DFT results

LiAlGeO4 in Imma, No. 74 | r²SCAN | K_0 164 GPa
thorium oxysulfide in P4/nmm, No. 129 | r²SCAN | K_0 143 GPa; vs expt.: bulk modulus 201 GPa
Hf2PON in P3m1, No. 156 | r²SCAN | K_0 192 GPa
B2 IrGa | r²SCAN | K_0 246 GPa
PaIr3Be in Pm-3m, No. 221 | r²SCAN | K_0 235 GPa
ScInS3 in I4_1/amd, No. 141 | r²SCAN | K_0 58 GPa
baddeleyite-type tantalum oxynitride | r²SCAN | K_0 292 GPa
BeWN2 in P6_3mc, No. 186 | r²SCAN | K_0 307 GPa
Hf3Cu3Sn3Sb in R3c, No. 161 | r²SCAN | K_0 116 GPa
cubic yttrium oxyfluoride in F-43m, No. 216 | r²SCAN | K_0 156 GPa
TiCuSn in P6_3mc, No. 186 | r²SCAN | K_0 108 GPa
KSc2F7 in Cmmm, No. 65 | r²SCAN | K_0 82 GPa
Mg2HfNb6O11 in P-3m1 | r²SCAN | K_0 203 GPa